Calculated properties

an O vacancy with added N near the interface of amorphous Al2O3 on amorphous InGaZn4O7, 1.9 Å into the amorphous Al2O3 from interface 1 | HISS (remark: one site in one model; a metastable level in HSE06; includes a wider rearrangement of the stack; the same calculation in HSE06 missed its lab check) | thermodynamic transition level ε(+4/+3) relative to the valence band maximum of amorphous InGaZn4O7 2.43 eV
extra H atom at an interstitial site near the amorphous HfO2/amorphous InGaZn4O7 interface, 0.5 Å inside a-InGaZn4O7 from interface 2, coordinated by 1 O (q = +1) or 2 Zn (q = -1) | r²SCAN (remark: one site in one model; one charge is only metastable; its depth differs with its charge; the same calculation in HSE06 missed its lab check) | thermodynamic transition level ε(+1/-1) relative to the valence band maximum of amorphous InGaZn4O7 2.35 eV